r2SCAN+rVV10 run on La5Se5S [C2/m] finished: mean Bader effective charge QB of La = 1.67 e, mean Bader effective charge QB of Se = -1.35 e, mean Bader effective charge QB of S = -1.59 e
r2SCAN meta-GGA run on Sr3Pd4Sn7 [C2/m] finished: Sr 4d projected DOS at the Fermi level (states/eV per Sr atom) = 0.35, Pd 4d projected DOS at the Fermi level (states/eV per Pd atom) = 0.21, Sn 5s projected DOS at the Fermi level (states/eV per Sn atom) = 0.081, Sn 5p projected DOS at the Fermi level (states/eV per Sn atom) = 0.43
r2SCAN+U run on Ag3NiF6 [P21/c] finished: Pugh ratio (K/G) = 5.07, longitudinal sound velocity vL = 3.98 km s⁻¹, vt = 1.57 km s⁻¹, average elastic wave velocity vm = 1.78 km s⁻¹, Debye temperature (ΘD) = 224 K, minimum phonon thermal conductivity = 0.70 W/m-K
r2SCAN meta-GGA run on Na3RhO4 [P2/c] finished: average Bader volume of Na = 7.8 Å3, average Bader volume of Rh = 10.7 Å3, average Bader volume of O = 14.5 Å3